Calculated properties

Formula; Symmetry; Theory; Result
Rh2O3(II)-type Ga2O3; -; r2SCAN meta-GGA; net magnetization 0.00 Bohr magnetons per atom
AuInBi; F-43m; r2SCAN meta-GGA; formation energy from the elements -0.07 eV per atom
Th5Sc2Ir3; P4/mbm; r2SCAN meta-GGA; net magnetization 0.00 Bohr magnetons per atom
ordered Sr0.5Ca0.5I0.5Cl1.5; P2_1; r²SCAN, of the electrons alone, at long wavelengths; "birefringence Δn 0.037; RI 1.803"